First-principles data

calcium tin chloride CaSnCl6 (#149) by WC → formation energy -1.50 eV atom⁻¹
molybdenum ruthenium germanide Mo5RuGe2 (#115) by DFT (r2SCAN) → formation energy -0.08 eV atom⁻¹
CoPt2Ni (P4/mmm) by OFR2 → formation energy -0.10 eV atom⁻¹
cobalt palladium silicide CoPdSi (#129) by DFT (r2SCAN) → formation energy -0.39 eV atom⁻¹
Rh2Mg3 (P-3m1) by DFT-LDA (remark: doubtful: it includes the strain energy of another functional's geometry) → formation energy -0.26 eV atom⁻¹
barium molybdenum tungsten oxide Ba2MoWO6 (#225) by MS2 (remark: doubtful: the cell isn't fully relaxed) → formation energy -2.56 eV atom⁻¹
In5Ga3Se7S (#156) by PBEsol+D3(BJ) (remark: doubtful: it includes the strain energy of another functional's geometry) → formation energy -0.45 eV atom⁻¹
SnCdSSe (#10) by hybrid DFT (HSE06) (remark: doubtful: it includes the strain energy of another functional's geometry) → formation energy -0.46 eV atom⁻¹
cadmium tungsten nitride CdWN2 (#194) by MACE-MPA-0 (machine-learned potential) (remark: doubtful: it relaxed to a cell whose proportions differ from the given one's by over 8%) → formation energy -0.04 eV atom⁻¹
Mg3Zn3Se4Te2 (#156) by DFT (PBEsol) → formation energy -0.83 eV atom⁻¹
Ti-V-Au compound Ti3VAu2 (#8) by hybrid DFT (HSE06) → formation energy -0.20 eV atom⁻¹
barium aluminum hafnium oxide BaAl2Hf2O8 (#147) by SevenNet-l3i5 (machine-learned potential) → formation energy -3.17 eV atom⁻¹